Compound & Space group & System & Theory & Remark & Result & expt. \\
\hline
defect chalcopyrite mercury gallium selenide & I-4, No. 82 & +3% uniaxial strain parallel to [001] & r2SCAN meta-GGA & - & lattice parameter along the a axis 5.744 angstrom; length of lattice vector c 11.17 angstrom; mass density 5.910 g cm⁻³; mean distance to the closest neighbouring atom 2.464 angstrom; minimum first-shell distance around Hg 2.675 angstrom; maximum first-shell bond length around mercury 2.675 angstrom & unstrained HgGa2Se4 (defect chalcopyrite, I-4): a = 5.715, c = 10.78 Å (298 K), density 6.18 g/cm³ \\
WRu2Ni3Al4 & P4mm & - & MVS & - & reflectance at 589 nm 47.77 %; n(589 nm) 2.980; k at 589 nm 2.642; n(193 nm) 1.812; k at 193 nm 2.106 & - \\
Sn4S3Te & Cmmm & - & r2SCAN meta-GGA & - & mass density 5.482 g cm⁻³; mean distance to the closest neighbouring atom 2.930 angstrom; lattice parameter along the a axis 8.408 angstrom; b lattice parameter 11.92 angstrom; length of lattice vector c 4.222 angstrom; avg. NN distance at the Sn site (6 neighbors) 2.981 angstrom & - \\
monoclinic TaBiBa$_{2}$O$_{6}$ & - & -3% uniaxial strain parallel to [010] & r2SCAN meta-GGA & - & average volume per atom 15.6 Å³ per atom & - \\
Sc$_{2}$S$_{2}$Te & Immm, No. 71 & (001)-plane biaxial strain: -1.5% & r2SCAN meta-GGA & - & average volume per atom 24.8 Å³ per atom & - \\
PtTiGeSi & Pmn2$_{1}$, No. 31 & - & optPBE-vdW & - & average volume per atom 16.3 Å³ per atom & - \\
InScLa$_{2}$N & P4/mmm, No. 123 & - & PET-OMat-S (machine-learned potential) & - & average volume per atom 24.3 Å³ per atom & - \\
Zr$_{2}$S & P6$_{3}$/mmc, No. 194 & - & PET-MAD-S 1.6 (machine-learned potential) & - & E$_{f}$ -1.25 eV per atom & - \\
Mn$_{3}$Fe$_{7}$ & P3m1, No. 156 & under +6.75% shear between [0001] and [11-20] & GGA-PBEsol & - & density of states within about 0.2 eV of the Fermi energy 1.261 states/eV per atom; strain energy 24.77 meV/atom; shear stress τ 11.48 GPa & - \\
XeF4 & I4/m & +3% shear strain between [001] and [110] & HSE06+D3 & - & calculated lowest direct bandgap 5.393 eV; strain energy 0.357 meV/atom; shear stress τ 0.069 GPa & - \\
MgHf$_{4}$C$_{2}$As & P-6m2, No. 187 & +1.6% uniaxial strain parallel to [0001] & r2SCAN meta-GGA & - & calculated band gap E$_{g}$ 0.00 eV & - \\
Fe4Ir & I4/m & -2.4% biaxial strain in the (100) plane & GGA-PBEsol & - & length of lattice vector c 2.767 angstrom; mass density 11.99 g cm⁻³; mean distance to the closest neighbouring atom 2.414 angstrom; minimum first-shell distance around Ir 2.511 angstrom; maximum first-shell bond length around iridium 2.893 angstrom; (100) out-of-plane strain 2.609 % & - \\
TiNi3 & Fm-3m & - & DFT-LDA & - & lowest Γ-point phonon frequency excluding acoustic modes (imaginary reported as negative) 166.6 cm^-1; reflectance at 589 nm 55.12 %; n(589 nm) 4.134; k at 589 nm 3.239; n(193 nm) 0.731; k at 193 nm 1.652 & - \\
MnBaAs$_{2}$O$_{8}$ & C2/m, No. 12 & - & MACE-MPA-0 (machine-learned potential) & - & average volume per atom 15.1 Å³ per atom & - \\
Cd$_{5}$BeSe$_{6}$ & P3m1, No. 156 & - & HSE06 hybrid DFT & - & E$_{f}$ -0.71 eV per atom & - \\
Al$_{3}$Ba$_{7}$O$_{2}$ & Cmmm, No. 65 & - & SevenNet-l3i5 (machine-learned potential) & without LO-TO splitting & highest Γ-point phonon frequency 191 cm^-1 & - \\